Simulation summary

Crystal  System  Functional  Remark  Result
ring fragment cyclo[CH(SiI3)CHCHCHCH] bound to the Si-terminated (111) surface of C54-type TiSi2  -  rev-vdW-DF2  this method missed its lab check  adsorption energy (negative if bound) -0.98 eV; formation energy (against HI(g), SiH4(g), CH4(g) and H2(g)) 2.83 eV
hexafluoroacetylacetone (enol) adsorbed on chlorinated monoclinic HfO2(-111), with 2.3 terminal Cl and 6.9 bridging Cl per nm²  associative (non-dissociative) adsorption at 0.76 nm⁻²  r2SCAN+rVV10  -  shortest nonbonded distance from adsorbate C to surface Cl 3.31 Å; largest change in C-F bond length on adsorption 0.026 Å